Task: estimate the DFT-r2SCAN result for O interstitial near the m-HfO2(001)/a-SiO2 interface (depth of 0.1 Å in amorphous SiO2 from interface 2, 2 Si neighbor(s) in charge state 0, 2 Si neighbor(s) in charge state -2) (remark: one site in one model; one charge is only metastable; includes a wider rearrangement of the stack; the defect moves or rebonds away from this site; its depth differs with its charge; the same calculation in HSE06 missed its lab check).
Answer: E(-1/-2) − Ev, m-HfO2 -0.57 eV